Computed values

α-aluminum oxide (R-3c, #167), Mg replacing Al adjacent to Mg replacing Al (MgAl–MgAl), most favourable atomic arrangement for each defect charge
functional: DFT-HSE06
remark: not checked against measurements
relaxation volume in charge state -1 with the Fermi level at the valence band maximum: 10.0 Å3
relaxation volume in charge state -1 with the Fermi level at the conduction band minimum: 1.8 Å3

H-covered InN(000-1) surface, reaction GeH4(g) + H* → GeH3* + H2(g) (exchange with a surface group; the molecule's H atom bonds to the surface group's H atom, and the rest of the molecule stays on the surface) at a surface N atom, 0.75 ML H coverage, 1.30 nm² surface cell
functional: r²SCAN+rVV10
remark: the saddle covers only part of the step
d(H–H) at the TS (bond formed): 1.07 angstrom
TS bond length of the Ge–H bond that is cleaved: 2.90 angstrom
TS bond length of the N–H bond that is cleaved: 1.25 angstrom
lower bound on the magnitude of the imaginary frequency at the transition state: 1126 1/cm